Crystal	System	Functional	Remark	Intensity-weighted band centre (harmonic) [cm^-1]
Si(100)-p(2×2) (clean, buckled dimers)	band of the N-C stretch of CH2 bonded to C and N (mixed with the rock of CH3 bonded to C; the lower in wavenumber of 2 such; 2 modes per cell) at the reacting site after the step Hf(NEtMe)4 → Hf(NEtMe)3* + NEtMe*, simulation cell of 1.2 nm²	DFT (PBEsol)	the product may have lower forms	846